| Crystal | Case | Functional | Remark | O K-edge absorption intensity at the top of peak 1 of 3 (as a cross section) [Mb] | O K-edge absorption cross section at the 2nd of 3 peaks [Mb] | O K-edge absorption cross section at the 3rd of 3 peaks [Mb] |
|---|---|---|---|---|---|---|
| amorphous InGaZnO4 of low density (5.53 g/cm³) | O atom (neighbours Ga at 1.83 Å (which has 5 O), In at 2.11 Å (6 O), In at 2.13 Å (5 O)), defect-free, quenched sample 2, 1 eV broadening, energy scale calibrated to ZnO's measured peak | r²SCAN with half a core hole | not checked against measurements; a learned potential made the glass | 1.05 | 0.75 | 0.92 |